First-principles data

r2SCAN meta-GGA run on La2Pd3Al2 [Cmcm] finished: magnetization M = 0.00 Bohr magnetons per atom
r²SCAN+rVV10 run on InMgAgTe3 [Cm] finished: electron effective mass in the lightest direction = 0.12 m_e, heaviest principal electron mass = 0.18 m_e, interband spacing to the next-higher band at the electron band edge = 1.74 eV, minimum energy separation to the next conduction band for states near the CBM = 1.66 eV, energy separation between the CBM and the opposite-spin conduction band edge = 0.00 eV, hole effective mass in the lightest direction = 0.21 m_e
r2SCAN meta-GGA run on CaYCo4 [F-43m], (110) surface finished: vacuum work function = 3.25 eV
r2SCAN meta-GGA run on MgSHI [P63mc] finished: magnetization M = 0.00 Bohr magnetons per atom